We ran r2SCAN on one impact of a neutral 25 eV Xe atom on SiO2 (amorphous, 1.4 free OH/nm²) (incident along the normal, on a line that passes 0.34 Å from O 0.6 Å below the top and 1.46 Å from Si 1.2 Å below the top, slab at 0 K, at the moment of the greatest force on the projectile) (remark: not checked against measurements; one trajectory, not a mean; a learned potential made the glass) and found that its potential energy (relative to the slab at rest and the projectile far away) is 5.08 eV.
We ran PBEsol on the band of the bend of OH bonded to two Hf (the 3rd highest in wavenumber of 7 such; one mode per cell) at the reacting site after the step O-HfCl3* + H2O → O-HfCl2(OH)* + HCl (earlier: HfCl4 binds at O-H and loses Cl as HCl) on OH-terminated amorphous HfO2 (6.7 OH nm⁻²) (1.2 nm² cell) (remark: not checked against measurements; one small patch, and a learned potential made the glass; the product may have lower forms; rough, from few k-points) and found that its infrared intensity (per cell, summed over both in-plane directions) is 190 km/mol.